Relaxed structures from a DFT study of Co on Hf's site in HfZrO4 (Pc); polar orthorhombic phase, Hf and Zr in alternate (001) planes

They can include metastable forms, forms that only their symmetry keeps from distorting, and reference structures, such as a clean host or a free molecule. Many lattices were held, and may come from another functional. Learned potentials proposed many of the starting structures, and made any amorphous part.

A supercell with the defect (1 Co, 23 Hf, 96 O and 24 Zr atoms, net moment 3 μB), relaxed in HSE06:
144
Lattice="-5.2731 -10.1022 5.0861 -5.25 5.0511 -10.1482 5.2808 -5.0511 -10.1641" pbc="T T T"
Zr -0.127 -1.121 -17.829
O -1.403 -4.866 -16.481
O -1.376 0.194 -16.535
O -0.704 -2.188 -15.982
Hf -2.426 -6.211 -15.192
Hf 0.19 -3.854 -15.237
Hf -2.419 -1.172 -15.244
Co -4.903 -8.773 -14.99
O -1.186 -4.87 -13.97
O -3.805 -0.189 -13.966
O -1.172 0.175 -13.996
O -3.819 -5.233 -13.941
O -1.911 -7.207 -13.396
O -4.556 -2.881 -13.426
O 0.711 -2.864 -13.441
O -1.919 -2.181 -13.443
O -4.534 -7.905 -13.211
Zr -2.748 -8.891 -12.655
Zr -0.136 -6.233 -12.685
Zr -2.773 -3.856 -12.669
Zr 2.491 -3.891 -12.711
Zr -0.141 -1.181 -12.699
Zr -2.786 1.189 -12.687
Zr -5.415 -6.209 -12.63
O 3.712 -5.046 -11.578
O -4.01 -10.301 -11.422
O -1.388 -9.92 -11.389
O -4.037 -5.225 -11.377
O 1.169 -5.204 -11.411
O -1.422 -4.869 -11.402
O -4.035 -0.187 -11.409
O -1.401 0.179 -11.427
O -0.71 -7.247 -10.867
O 1.966 -2.858 -10.875
O -3.354 -2.842 -10.875
O -0.711 -2.2 -10.892
O -3.324 2.166 -10.85
O -3.311 -7.924 -10.806
O -5.963 -7.229 -10.801
O -5.981 -2.2 -10.846
Hf 0.2 -8.915 -10.16
Hf 2.826 -6.209 -10.187
Hf -2.447 -1.166 -10.154
Hf -2.433 -11.29 -10.138
Hf -5.049 -8.924 -10.148
Hf -2.434 -6.228 -10.125
Hf -5.079 -3.871 -10.117
Hf 0.18 -3.87 -10.148
Hf -5.069 1.176 -10.142
O 4.15 -4.785 -9.012
O -3.802 -10.285 -8.881
O -1.165 -9.92 -8.874
O -3.813 -5.229 -8.866
O 1.469 -5.216 -8.896
O -6.459 -4.875 -8.864
O -1.17 -4.883 -8.88
O -3.826 -0.178 -8.88
O -6.459 0.19 -8.87
O -1.198 0.184 -8.904
O 0.732 -7.921 -8.354
O 0.726 -2.85 -8.377
O -1.922 -2.191 -8.372
O -4.55 2.219 -8.359
O -1.884 -12.284 -8.309
O -4.541 -7.947 -8.314
O -7.189 -7.227 -8.324
O -1.915 -7.243 -8.328
O 3.354 -7.179 -8.35
O -4.559 -2.872 -8.332
O -7.21 -2.183 -8.304
Zr -0.102 -11.28 -7.663
Zr -2.768 -8.94 -7.581
Zr 2.505 -8.885 -7.611
Zr -5.41 -6.246 -7.6
Zr -0.14 -6.245 -7.6
Zr -8.078 -3.919 -7.569
Zr -2.779 -3.864 -7.588
Zr 2.495 -3.858 -7.631
Zr -5.434 -1.19 -7.59
Zr -0.166 -1.185 -7.616
Zr -2.793 1.197 -7.61
O -9.236 -5.317 -6.367
O -1.415 0.176 -6.359
O -4.052 -10.29 -6.322
O 1.226 -10.339 -6.316
O -1.395 -10.11 -6.31
O -4.03 -5.251 -6.316
O 1.23 -5.236 -6.335
O -6.646 -4.862 -6.318
O -1.405 -4.893 -6.325
O -4.062 -0.17 -6.332
O -3.335 -7.938 -5.777
O 1.912 -7.92 -5.8
O -0.734 -7.313 -5.82
O -5.987 -7.24 -5.784
O 1.918 -2.862 -5.8
O -3.377 -2.848 -5.809
O -6.03 -2.212 -5.776
O -0.732 -2.219 -5.838
O -3.337 2.185 -5.772
O -0.579 -12.602 -5.598
O -8.624 -2.944 -5.622
Hf 0.19 -8.951 -5.054
Hf -5.098 -8.92 -5.077
Hf -7.738 -6.206 -5.087
Hf -2.448 -6.239 -5.063
Hf -5.084 -3.887 -5.058
Hf 0.188 -3.869 -5.059
Hf -2.447 -1.179 -5.074
Hf -2.505 -11.3 -4.991
O -9.119 -5.108 -3.852
O -1.191 0.175 -3.859
O -3.842 -10.277 -3.814
O -1.207 -9.917 -3.805
O -3.825 -5.234 -3.804
O -6.467 -4.868 -3.794
O -1.182 -4.903 -3.815
O -3.835 -0.197 -3.813
O -4.581 -7.926 -3.264
O -1.933 -7.236 -3.262
O -4.571 -2.878 -3.264
O 0.703 -2.872 -3.274
O -1.921 -2.227 -3.336
O -1.955 -12.233 -3.197
O -7.231 -7.193 -3.243
Zr -2.797 -8.908 -2.519
Zr -5.428 -6.233 -2.519
Zr -0.152 -6.242 -2.524
Zr -2.777 -3.864 -2.531
Zr -0.162 -1.154 -2.494
O -4.058 -10.287 -1.265
O -1.42 -4.886 -1.252
O -1.427 -9.909 -1.234
O -4.049 -5.234 -1.239
O -3.361 -7.901 -0.72
O -5.988 -7.249 -0.699
O -3.364 -2.842 -0.736
O -0.728 -2.233 -0.721
Hf -2.46 -11.287 0.019
Hf -5.09 -8.939 0.002
Hf -2.455 -6.238 0.022
O -3.838 -10.266 1.246
O -3.838 -5.231 1.286
O -4.557 -7.928 1.822
